{"formula": "interstitial silver near the interface between amorphous HfO2 and the underlying amorphous In3GaZn2O8", "case": "0.5 Å into the amorphous In3GaZn2O8 from interface 2, bonded to 4 O at charge +3, bonded to 3 O + 1 Zn at charge +1", "xc": "r2SCAN", "remark": "one site in one model; the glass itself may hold the carrier; includes a wider rearrangement of the stack; the same calculation in HSE06 missed its lab check", "(+3/+2) charge transition level above the VBM of amorphous In3GaZn2O8 [eV]": 0.08, "(+2/+1) charge transition level above the VBM of amorphous In3GaZn2O8 [eV]": 0.30}
{"formula": "V_O near the a-Al2O3/a-In3GaZn2O8 interface", "case": "1.2 Å from interface 1 in a-Al2O3, coordinated by 3 Al", "xc": "r2SCAN", "remark": "one site in one model; one charge is only metastable; the same calculation in HSE06 missed its lab check", "(+1/0) charge transition level above the VBM of amorphous In3GaZn2O8 [eV]": 2.13}